Calculated properties

At the GGA-PBEsol level, the Mn_Rh defect in InRhF6 (No. 148) (on 1 of 4 sublattice sites) (remark: doubtful) shows a total spin magnetic moment of the cell of 4 μB.
According to HSE, the Pb_Cr defect in Zn2CrAl3O8 (No. 166) (on 1 of 4 sublattice sites) (remark: doubtful: two programs disagree under PBEsol) has a total spin magnetic moment of the cell of 8 μB.
At the r2SCAN+rVV10 level, the Zn_Ta defect in wolframite-type gallium orthotantalate (on 1 of 4 sublattice sites) shows a total spin magnetic moment of the cell of 3 μB and a largest on-site spin moment of 0.756 μB.
According to GGA-PBEsol, F substituting for O (site 5 of 7) in BaV2P4O14 (P-1) (1 in 28) has a total spin magnetic moment of the cell of 9 μB and a largest on-site spin moment of 1.831 μB.
At the r²SCAN level, the Cu_Mo defect in rocksaline MgMoN2 (on 1 of 8 sublattice sites) (remark: doubtful: the moment doesn't fit the electron count, so bands are partly filled on this k-mesh) shows a total spin magnetic moment of the cell of 2.125 μB and a largest on-site spin moment of 0.374 μB.
At the DFT-LDA level, the Cu_Al defect (13-fold site) in Fe3Al2Si3 (No. 2) (on 1 of 8 sublattice sites) (remark: doubtful) shows a total spin magnetic moment of the cell of 0.000 μB.
According to r2SCAN+D3(BJ)-ATM, the In_Ti defect in wurtzite-derived zinc titanium nitride (on 1 of 8 sublattice sites) has a total spin magnetic moment of the cell of 1 μB and a largest on-site spin moment of 0.111 μB.
According to r2SCAN+D4, the Sb_Te defect in KAuTe (No. 194) (on 1 of 8 sublattice sites) (remark: doubtful) has a total spin magnetic moment of the cell of 0.312 μB and a largest on-site spin moment of 0.035 μB.
According to rMS-RPBEl, the Mn_Pt defect in TiPtSi (No. 62) (on 1 of 8 sublattice sites) has a total spin magnetic moment of the cell of 3.009 μB and a largest on-site spin moment of 2.709 μB.
At the BLYP level, the neutral V_Ge defect in calcium metagermanate (No. 148) (40-atom simulation cell) shows a total spin magnetic moment of the cell of 4 μB and a largest on-site spin moment of 0.618 μB.
According to r2SCAN+rVV10, the Bi_Pb defect in Pb2AlNbO6 (No. 225) (on 1 of 8 sublattice sites) has a total spin magnetic moment of the cell of 1 μB and a largest on-site spin moment of 0.423 μB.
At the optPBE-vdW level, the La_Sr defect in Sr2FeAuO6 (No. 148) (on 1 of 6 sublattice sites) (remark: not the ground state; doubtful: the moment doesn't fit the electron count, so bands are partly filled on this k-mesh) shows a total spin magnetic moment of the cell of 12.61 μB and a largest on-site spin moment of 3.329 μB.
At the GGA-PBEsol level, the neutral Li_i defect in Mg2CoWO6 (No. 146) (40-atom simulation cell) shows a total spin magnetic moment of the cell of 11 μB and a largest on-site spin moment of 2.352 μB.
At the GGA-PBEsol level, Au substituting for Zn (site 1 of 2) in Zn2SiO4 (R-3) (1 in 12) shows a total spin magnetic moment of the cell of 1 μB and a largest on-site spin moment of 0.318 μB.
At the GGA-PBEsol level, a neutral Sr vacancy (6-fold site) in Sr4Te3 (R-3m) (28-atom cell) (remark: doubtful: the moment doesn't fit the electron count, so bands are partly filled on this k-mesh) shows a total spin magnetic moment of the cell of 1.556 μB and a largest on-site spin moment of 0.041 μB.
According to HSE, the neutral V_Al defect (site 3 of 4) in In2Al4N3P3 (No. 156) (48-atom simulation cell) (remark: doubtful) has a total spin magnetic moment of the cell of 0.500 μB and a largest on-site spin moment of 0.062 μB.